crystal; symmetry; method; remark; B/G ratio; speed of sound (longitudinal) [km s⁻¹]; shear wave velocity [km s⁻¹]; average sound velocity [km s⁻¹]; T_Debye [K]; minimal lattice thermal conductivity (k_min) [W/(m·K)]
TiRhPdSn intermetallic; #119; r2SCAN meta-GGA; metallic, and in good metals electrons carry most of the heat; 3.27; 5.06; 2.36; 2.66; 314; 0.86
Tb(SO4)F·H2O; #14; r2SCAN meta-GGA; -; 1.74; 4.91; 2.80; 3.11; 423; 1.2